According to r2SCAN, MgBeSi2O3N2 (P63/mmc) has a shear modulus of 80 GPa and an E of 188 GPa.

At the r2SCAN level, BaLiN (P42/mmc) shows a shear modulus of 18 GPa and an E of 48 GPa.

At the r²SCAN+rVV10 level, Cs10Si4Te3 (R3m) shows a shear modulus of 5 GPa and an E of 13 GPa.

According to r²SCAN+U, Ba4Cu3ReO12 (I4/mmm) has a shear modulus of 36 GPa and an E of 96 GPa.

According to r²SCAN+rVV10, Y4C4Te (P-1) has a shear modulus of 27 GPa and an E of 69 GPa.

According to r²SCAN+rVV10, W2ZnLa5SrO13Cl5 (P-1) has a shear modulus of 49 GPa and an E of 125 GPa.

At the r²SCAN+U level, FeAcGe2O7 (P3121) shows a shear modulus of 44 GPa and an E of 114 GPa.

According to r2SCAN, YCo3Ge2 (P6/mmm) has a shear modulus of 107 GPa and an E of 264 GPa.

According to r2SCAN, Hf2Si3 (P-4m2) has a shear modulus of 73 GPa and an E of 187 GPa.

According to r2SCAN, Sc2O (P42/mnm) has a shear modulus of 73 GPa and an E of 183 GPa.

According to r²SCAN+rVV10, NaNH3I (P21/m) has a shear modulus of 6 GPa and an E of 15 GPa.

At the r2SCAN level, Ir3Os7La10Si10 (P21) shows a shear modulus of 33 GPa and an E of 90 GPa.

According to r2SCAN, Sc3Mn3Al7Si5 (P63/mmc) has a shear modulus of 111 GPa and an E of 257 GPa.

According to r2SCAN, Ti2PSe2 (R-3m) has a shear modulus of 26 GPa and an E of 64 GPa.

At the r2SCAN level, W10Ga2C9 (P-6m2) shows a shear modulus of 221 GPa and an E of 540 GPa.

According to r2SCAN, Zn3Sc4Li (I4/mmm) has a shear modulus of 43 GPa and an E of 106 GPa.

At the r2SCAN level, ZnCdMg14O16 (P4/mmm) shows a shear modulus of 119 GPa and an E of 289 GPa.

At the r2SCAN level, GaY (Cmcm) shows a shear modulus of 49 GPa and an E of 121 GPa.

At the r²SCAN+rVV10 level, SnPbTe2 (P4/m) shows a shear modulus of 10 GPa and an E of 26 GPa.

At the r2SCAN level, Hf3N2Te (P63/mmc) shows a shear modulus of 103 GPa and an E of 261 GPa.

According to r2SCAN, Zr21Sc15B4C36 (Cm) has a shear modulus of 84 GPa and an E of 219 GPa.

At the r2SCAN level, AlLi5H2F6 (P4332) shows a shear modulus of 30 GPa and an E of 75 GPa.

According to r2SCAN, Be3B2O3N2 (R3m) has a shear modulus of 232 GPa and an E of 548 GPa.

At the r2SCAN level, Ni4CoSc4Si (P4/m) shows a shear modulus of 44.6 GPa and an E of 119 GPa.

At the r²SCAN+rVV10 level, Ti2YRbO6 (P4/mmm) shows a shear modulus of 44 GPa and an E of 113 GPa.

According to r2SCAN, ScSb5O14 (P-1) has a shear modulus of 93 GPa and an E of 234 GPa.

At the r2SCAN level, WSi (Pnma) shows a shear modulus of 138 GPa and an E of 347 GPa.

At the r²SCAN+D4 level, Al2Te3 (C2/m) shows a shear modulus of 8 GPa and an E of 19 GPa.

In the lab, In2O3 (phase not stated) shows a Young's modulus of 160.03 GPa (film, 298 K, crystallised by plasma bombardment at -800 V bias, on glass, 30 nm indentation depth, nanoindentation). According to r²SCAN+rVV10, rh-In2O3 has a shear modulus of 69 GPa and an E of 183 GPa.

At the r2SCAN level, Sr26SiO27 (R3m) shows a shear modulus of 48 GPa and an E of 122 GPa.

At the r2SCAN level, Al3CoTi2 (P-4m2) shows a shear modulus of 86 GPa and an E of 210 GPa.

At the r2SCAN level, Zn9Ir15Co8 (P-6m2) shows a shear modulus of 116 GPa and an E of 301 GPa.